Simulation summary

Calculations on an O atom (bonded to 1 Ga and 3 Zn; to 1 Ga and 2 Zn without the defect; 2.79 Å from the defect) at interstitial H (charge -1; as a hydroxyl; nearest metals Zn at 2.2 Å, Zn at 2.4 Å, Zn at 2.5 Å, Zn at 2.6 Å and Zn at 2.7 Å) in amorphous oxide of Ga and Zn in the atomic ratio 1:2 with HSE06 on r2SCAN geometries (remark: such values missed their lab check; a learned potential made the glass; metals trap two of the electrons, and in HSE06 such forms are almost never as stable as charge +1; includes a lasting rearrangement of the glass) yield a nuclear quadrupole coupling constant C_Q of ¹⁷O of -3.44 MHz.
With HSE06 on r2SCAN geometries, we obtain for an O atom (bonded to 2 In and 2 Zn; 2.59 Å from the defect) at interstitial H (charge -1; as a hydroxyl; nearest metals Zn at 2.5 Å, Zn at 2.6 Å, Zn at 2.6 Å, Zn at 2.6 Å and In at 2.7 Å) in amorphous In-Ga-Zn oxide (In:Ga:Zn = 1:1:2) (remark: such values missed their lab check; a learned potential made the glass; it may ionize in a larger cell; metals trap two of the electrons, and in HSE06 such forms are almost never as stable as charge +1; includes a lasting rearrangement of the glass) a nuclear quadrupole coupling constant C_Q of ¹⁷O of 1.75 MHz.